intermetallic La4CuGa (P4/mmm, No. 123); rev-vdW-DF2 (remark: doubtful: it includes the strain energy of another functional's geometry); formation enthalpy: -0.22 eV atom⁻¹
TiIr2In (P4/mmm); r2SCAN meta-GGA; formation enthalpy: -0.56 eV atom⁻¹
intermetallic Sc3Au2Sn3 (P-62m, No. 189); GGA-PBEsol; formation enthalpy: -0.74 eV atom⁻¹
indium zinc fluoride InZnF3 (Pm-3m, No. 221); PET-MAD-S 1.6 (machine-learned potential); formation enthalpy: -2.26 eV atom⁻¹
intermetallic TaCu2 (I4/mmm, No. 139); GGA-PBEsol; formation enthalpy: 0.09 eV atom⁻¹
tantalum titanium hafnium silicide TaTiHf4Si4 (P4/m, No. 83); r2SCAN+D3(BJ); formation enthalpy: -0.88 eV atom⁻¹
copper tin antimonide Cu2SnSb (R3m, No. 160); r2SCAN+SOC (remark: doubtful: it includes the strain energy of another functional's geometry); formation enthalpy: 0.17 eV atom⁻¹
ordered Ga0.8Al0.2N (R3m, No. 160); r2SCAN+rVV10 (remark: doubtful: it includes the strain energy of another functional's geometry); formation enthalpy: -0.89 eV atom⁻¹
TaTiSi (Cmcm); GGA-PBEsol; formation enthalpy: -0.55 eV atom⁻¹
indium aluminum oxide InAlO3 (C2/m, No. 12); DFT-LDA (remark: doubtful: it includes the strain energy of another functional's geometry); formation enthalpy: -2.56 eV atom⁻¹
ordered RbI0.5Cl0.5 (Amm2, No. 38); HSE06 hybrid DFT; formation enthalpy: -1.85 eV atom⁻¹
RuCu2Ag (F-43m); HSE06 hybrid DFT; formation enthalpy: 0.46 eV atom⁻¹
magnesium lanthanum titanium oxide MgLa2TiO6 (P21/c, No. 14); HSE06 hybrid DFT; formation enthalpy: -3.40 eV atom⁻¹
Mo2LaB2N (I4/mmm, No. 139); LAK; formation enthalpy: -0.55 eV atom⁻¹
Ga2Si2O7 (C2/m); TM; formation enthalpy: -2.42 eV atom⁻¹
Sc2HfSe4 (Cmmm); PET-OMat-S (machine-learned potential); formation enthalpy: -1.56 eV atom⁻¹